Calculated properties

A (100)-oriented surface of Pt2AuGa2 (space group P4/mbm) (14.8 Å thick layer) was studied in MS-B86bl, where its density of states within about 0.2 eV of the Fermi level equals 0.254 states/eV per atom.
Within HSE06, a (10-10) film of CoNiGe (thickness: approx. 11 Å, indexing: ordered cell, substitution: Ru for outermost Co) is found to have a density of states within about 0.2 eV of the Fermi level of 0.238 states/eV per atom, a spin polarisation near the Fermi level of -20.59 % and a largest spin moment on one atom of 1.678 μB.
Within PBEsol, Sr2PdIn2Sn4 (space group I4/mmm) is found to have a density of states within about 0.2 eV of the Fermi level of 0.526 states/eV per atom, a shear modulus (Hill average) of 10.40 GPa, a Young's modulus (Hill average) of 29.29 GPa, an elastic constant C11 of 66.31 GPa, an elastic constant C12 of 54.94 GPa and an elastic constant C13 of 40.41 GPa.
Within PBEsol, the (110) surface of Mg2Rh (space group Cmcm) (12.4 Å film) is found to have a density of states within about 0.2 eV of the Fermi level of 0.402 states/eV per atom.
A (0001) film of Cr2Mn (roughly 12 Å in thickness, a {111} face of the cubic parent, outermost chromium substituted with vanadium) was studied in HSE06, where its density of states within about 0.2 eV of the Fermi level equals 0.564 states/eV per atom.
Within optB86b-vdW, the (001) surface of TiNbSb (space group P4/nmm) (17.6 Å film) is found to have a density of states within about 0.2 eV of the Fermi level of 0.879 states/eV per atom.
Within rev-vdW-DF2, Sr3ZnIn (space group Cmcm) is found to have a density of states within about 0.2 eV of the Fermi level of 0.620 states/eV per atom.
Within HSE06, a (001)-oriented surface of Sr4Sn2Bi5 (space group P2/m) (9.9 Å thick layer) is found to have a density of states within about 0.2 eV of the Fermi level of 0.509 states/eV per atom.
A (100)-oriented surface of Mn2Ni4Zn3 (space group C2/m) (11.2 Å thick layer) was studied in HSE06, where its density of states within about 0.2 eV of the Fermi level equals 0.332 states/eV per atom, its spin polarisation near the Fermi level equals -19.27 % and its largest spin moment on one atom equals 4.234 μB.
A (100) film of MgAgCu2 (~10 Å thick ({110} of the parent tetragonal lattice), outermost Ag replaced by Au) was studied in HSE06, where its density of states within about 0.2 eV of the Fermi level equals 0.312 states/eV per atom.
A sheet of NbWS2Se2 (space group C2/m) (number of layers: 2) was studied in LDA, where its density of states within about 0.2 eV of the Fermi level equals 0.535 states/eV per atom.
Ti2WRh (space group P4/mmm) was studied in r2SCAN+rVV10, where its density of states within about 0.2 eV of the Fermi level equals 0.607 states/eV per atom and its mean Fermi velocity equals 4.240 10⁵ m/s.
Y4HfN5 (space group I4/m) was studied in optPBE-vdW, where its density of states within about 0.2 eV of the Fermi level equals 0.142 states/eV per atom.
A (110)-oriented surface of Ba2CaRuO6 (space group Fm-3m) (8.8 Å thick layer) was studied in HSE06 (remark: not the ground state; doubtful: the run may have ended in a false, metastable or unconverged electronic or spin state), where its density of states within about 0.2 eV of the Fermi level equals 0.143 states/eV per atom.
SrMg2Pt (space group R3m) was studied in r2SCAN+SOC, where its density of states within about 0.2 eV of the Fermi level equals 0.522 states/eV per atom and its mean Fermi velocity equals 5.824 10⁵ m/s.
Ta3Mo2Fe (space group P4/mmm) was studied in r2SCAN, where its density of states within about 0.2 eV of the Fermi level equals 0.643 states/eV per atom, its spin polarisation near the Fermi level equals 22.53 %, its shear modulus (Hill average) equals 81.62 GPa, its Young's modulus (Hill average) equals 218.4 GPa, its elastic constant C11 equals 366.7 GPa and its elastic constant C12 equals 151.1 GPa.
Within PBEsol, the (110) surface of Pt5Au (space group P4/mmm) (9.9 Å film) (remark: doubtful) is found to have a density of states within about 0.2 eV of the Fermi level of 1.498 states/eV per atom.
Within TASK, a (110)-oriented surface of Zr2RuZn (space group P4/mmm) (6.9 Å thick layer) is found to have a density of states within about 0.2 eV of the Fermi level of 0.594 states/eV per atom.
A (100)-oriented surface of Sc4TiN4 (space group I4/m) (13.9 Å thick layer) was studied in HISS, where its density of states within about 0.2 eV of the Fermi level equals 0.254 states/eV per atom.
The (101) surface of Mg2NbPd3 (space group P4/mmm) (14.1 Å film) was studied in OFR2, where its density of states within about 0.2 eV of the Fermi level equals 0.547 states/eV per atom.
Within PBEsol, a (110)-oriented surface of Mn2Ag2AsS6 (space group C2/m) (10.1 Å thick layer) (remark: not the ground state) is found to have a density of states within about 0.2 eV of the Fermi level of 0.270 states/eV per atom, a spin polarisation near the Fermi level of 2.11 % and a largest spin moment on one atom of 3.102 μB.
A sheet of TaV3Te8 (space group R-3m) (1-layer) was studied in TM, where its density of states within about 0.2 eV of the Fermi level equals 0.595 states/eV per atom, its spin polarisation near the Fermi level equals 46.48 % and its largest spin moment on one atom equals 1.390 μB.
A sheet of Hf2ZrV2Se10 (space group C2/m) (2 layers) was studied in r2SCAN+D3(BJ), where its density of states within about 0.2 eV of the Fermi level equals 0.290 states/eV per atom and its largest spin moment on one atom equals 1.466 μB.
Within HSE06, CaZrIr2 (space group P4/mmm) is found to have a density of states within about 0.2 eV of the Fermi level of 0.295 states/eV per atom and a mean Fermi velocity of 7.132 10⁵ m/s.
A (100)-oriented surface of ZrRhCuSi2 (space group I-4m2) (3.7 Å thick layer) was studied in r2SCAN+SOC, where its density of states within about 0.2 eV of the Fermi level equals 0.608 states/eV per atom.
SrCo2Ga5 (space group Immm) was studied in r2SCAN, where its density of states within about 0.2 eV of the Fermi level equals 0.558 states/eV per atom.
Within HISS, the (010) surface of TiIr5 (space group Cmmm) (11.6 Å film) is found to have a density of states within about 0.2 eV of the Fermi level of 0.688 states/eV per atom.
A (111)-oriented surface of Cu3Si (space group Pm-3m) (8.3 Å thick layer) was studied in PBEsol, where its density of states within about 0.2 eV of the Fermi level equals 0.346 states/eV per atom.
The (100) surface of BaIrCu (space group C2/m) (15.9 Å film) was studied in PBEsol, where its density of states within about 0.2 eV of the Fermi level equals 0.498 states/eV per atom.
Within HSEsol, a (10-10) film of MgSc3In2 (roughly 9 Å in thickness, a {211} face of the cubic parent, outermost indium substituted with lead) is found to have a density of states within about 0.2 eV of the Fermi level of 0.628 states/eV per atom.
The (010) surface of SrAuIn (space group Pnma) (7.1 Å film) was studied in LDA, where its density of states within about 0.2 eV of the Fermi level equals 0.760 states/eV per atom.
Within r2SCAN+SOC, RuPt3 (space group P4/mmm) (remark: doubtful) is found to have a density of states within about 0.2 eV of the Fermi level of 1.087 states/eV per atom.